First-principles data

With HSE06 hybrid DFT, we obtain for Be substituting for Si in BaSi2 (P4332) (6.25% Be) (remark: doubtful: a hybrid seldom loses a moment, so this one has probably kept a false state from its start) a calculated gap between filled and empty levels of 0.164 eV, a net spin moment of the cell of 0.000 μB and a largest spin moment on one atom of 0.000 μB.

Calculations on Ag substituting for Cd (site 1 of 3) in ordered Cd<sub>0.6</sub>Zn<sub>0.4</sub>S<sub>0.8</sub>Te<sub>0.2</sub> (C2) (on 1 of 9 sublattice sites) with HSE06 hybrid DFT yield a calculated gap between filled and empty levels of 0.000 eV.

Calculations on a neutral Se monovacancy (site 2 of 2) in ordered GeS<sub>0.4</sub>Se<sub>0.4</sub>Te<sub>0.2</sub> (Cm) (30-atom simulation cell) with mBEEF yield a calculated gap between filled and empty levels of 0.000 eV.

With HSEsol, we obtain for Y substituting for Ti in baddeleyite-type titanium dioxide (P2<sub>1</sub>/c) (25% Y doping) a calculated gap between filled and empty levels of 2.357 eV, a net spin moment of the cell of 1 μB and a largest spin moment on one atom of 0.568 μB.

With ωB97X, we obtain for a neutral O monovacancy (site 2 of 3) in SrPbHf<sub>2</sub>O<sub>6</sub> (Imm2) (30-atom simulation cell) a calculated gap between filled and empty levels of 6.501 eV.

Calculations on Te substituting for Se in Cd3HgS3Se (Amm2) (1 in 4) with GGA-PBEsol yield a calculated gap between filled and empty levels of 0.184 eV.

Calculations on In substituting for Pb (site 2 of 6) in Pb<sub>6</sub>SSe<sub>3</sub>Te<sub>2</sub> (Pmm2) (on 1 of 12 sublattice sites) with GGA-PBEsol yield a calculated gap between filled and empty levels of 0.000 eV.

With HSE06 hybrid DFT, we obtain for H substituting for O (site 1 of 3) in magnesium orthovanadate (Cmce) (on 1 of 16 sublattice sites) a calculated gap between filled and empty levels of 2.579 eV, a net spin moment of the cell of 1 μB and a largest spin moment on one atom of 0.746 μB.

With HSE06 hybrid DFT, we obtain for neutral H at an interstitial site in rock salt strontium sulfide (Fm-3m) (32-atom simulation cell) a calculated gap between filled and empty levels of 1.713 eV, a net spin moment of the cell of 1 μB and a largest spin moment on one atom of 0.254 μB.

Calculations on YSc<sub>4</sub>Al<sub>3</sub>N<sub>8</sub> (R3m) with GGA-PBEsol yield a calculated gap between filled and empty levels of 0.106 eV.

Calculations on Ga substituting for Si (site 1 of 3) in GeSi<sub>6</sub> (I4<sub>1</sub>/amd) (8.33% Ga doping) with r2SCAN+rVV10 yield a calculated gap between filled and empty levels of 0.000 eV.

Calculations on Cd substituting for Ag in CaAgBi (Cmc2<sub>1</sub>) (on 1 of 8 sublattice sites) with HSE06 hybrid DFT yield a calculated gap between filled and empty levels of 0.000 eV.

Calculations on Ag substituting for Cd (site 3 of 4) in MgCd<sub>4</sub>ZnTe<sub>6</sub> (P3m1) (on 1 of 12 sublattice sites) with HSE06 hybrid DFT yield a calculated gap between filled and empty levels of 0.000 eV.

Calculations on SrCuInSe<sub>3</sub> (P2<sub>1</sub>/m) with GGA-PBEsol yield a calculated gap between filled and empty levels of 0.156 eV.

With HSE06 hybrid DFT, we obtain for a neutral Sb monovacancy (next to 4 Ga) in ordered In<sub>0.2</sub>Ga<sub>0.8</sub>As<sub>0.4</sub>Sb<sub>0.6</sub> (Cm) (30-atom simulation cell) a calculated gap between filled and empty levels of 0.000 eV.

With HSE06 hybrid DFT, we obtain for Co substituting for Cu in copper molybdate-III (on 1 of 4 sublattice sites) (remark: not the ground state) a calculated gap between filled and empty levels of 2.135 eV, a net spin moment of the cell of 6 μB and a largest spin moment on one atom of 2.647 μB.

Calculations on In substituting for W in tetragonal tungsten(VI) oxide (P4/ncc) (on 1 of 8 sublattice sites) with M08-HX yield a calculated gap between filled and empty levels of 0.000 eV.

With DFT-LDA, we obtain for S substituting for N in CsCdN<sub>3</sub>O<sub>6</sub> (R3) (16.7% S doping) a calculated gap between filled and empty levels of 0.408 eV.

With GGA-PBEsol, we obtain for W substituting for Al in Ti4AlN3 (P63/mmc) (25% W) a calculated gap between filled and empty levels of 0.000 eV.

Calculations on Ca substituting for Pd in PdSe2 (Pa-3) (1 in 8) with vdW-DF3-opt1 yield a calculated gap between filled and empty levels of 0.000 eV.

Calculations on Se substituting for O (site 2 of 2) in gold(III) phosphate (C2/c) (12.5% Se doping) with DSH yield a calculated gap between filled and empty levels of 3.503 eV.

With GGA-PBEsol, we obtain for Ba<sub>2</sub>ZrS<sub>2</sub>Te<sub>2</sub> (I4/mmm) a calculated gap between filled and empty levels of 0.000 eV.

Calculations on O substituting for P (site 5 of 5) in ordered Ga<sub>0.625</sub>Al<sub>0.375</sub>P<sub>0.625</sub>As<sub>0.375</sub> (Pm) (on 1 of 10 sublattice sites) with HSE03 yield a calculated gap between filled and empty levels of 0.200 eV, a net spin moment of the cell of 1 μB and a largest spin moment on one atom of 0.324 μB.

With r2SCAN meta-GGA, we obtain for Sb substituting for Sn (site 2 of 2) in Sr9Sn3O2 (P-3m1) (1 in 6) a calculated gap between filled and empty levels of 0.000 eV.